Calculated properties

interstitial H near the SiO₂/Si(110) interface (3.4 Å into Si from interface 2, 2 Si bonds at q = +1, 1 Si bonds at q = -1) was studied in HISS (remark: one site in one model; a metastable level in HSE06; its depth differs with its charge; the same calculation in HSE06 missed its lab check), where its E(+1/0) − EV, with EV of Si equals 1.16 eV and its E(0/-1) − EV, with EV of Si equals 1.18 eV. Within DFT-r2SCAN, a Si dangling bond (backed by three Si) near the interface of HfO2/SiO2 on Si(001) (model 2) (0.6 Å above the lower Si(001)/SiO₂ interface, in the Si, interface 4) (remark: one site in one model; the same calculation in HSE06 failed its lab check) is found to have an E(0/-1) − EV, with EV of Si of 0.57 eV. Within DFT-r2SCAN, interstitial H near the Si₄O₅N₂/Si(001) interface (2.5 Å into Si from interface 2, 2 Si bonds at q = +1, 1 Si bonds at q = -1) (remark: one site in one model; a metastable level in HSE06; its depth differs with its charge; the same calculation in HSE06 missed its lab check) is found to have an E(+1/0) − EV, with EV of Si of 0.48 eV and an E(0/-1) − EV, with EV of Si of 0.40 eV. Within TASK, interstitial H near the interface of HfO2 on Si(001) (0.6 Å into the Si from interface 1, the upper (001) face of Si against HfO2, bonded to 1 O at charge +1, bonded to 1 Hf + 1 Si at charge -1) (remark: one site in one model; a metastable level in HSE06; the same calculation in HSE06 missed its lab check) is found to have an E(0/-1) − EV, with EV of Si of 0.21 eV. Within HISS, a Si dangling bond (backed by two Si and one O) with P in place of the Si near the interface of Al2O3 on Si(001) (in the silicon, 0.6 Å away from interface 1 with Al₂O₃, top (001) face) (remark: one site in one model; the defect moves or rebonds away from this site; the same calculation in HSE06 missed its lab check) is found to have an E(-1/-2) − EV, with EV of Si of 0.99 eV. V_N defect in the interface region of Si₃N₄ on Si(111) (a-Si₃N₄ side, 2.9 Å from interface 2, site with 3 Si nearest neighbors) was studied in DFT-HSE06 (remark: one site in one model; one charge is only metastable; this method missed its lab check), where its E(+1/0) − EV, with EV of Si equals 1.25 eV, its CTL (+1/0) depth below the Si CBM equals -0.12 eV, its (+1/0) charge transition level above the VBM of amorphous Si₃N₄ equals 2.57 eV and its EC − Et (+1/0, a-Si₃N₄) equals 1.87 eV.